Calculated properties

- rhombohedral InScO3 [R3c, no. 161]: r2SCAN magnetic moment 0.00 μB per atom